Computed values

Calculations on V2Li3O5 [P1] with r²SCAN+U yield an E_f of -2.46 eV per atom.
Calculations on half-Heusler LiCdAs [F-43m] (no spin) with r²SCAN yield an E_f of -0.59 eV per atom.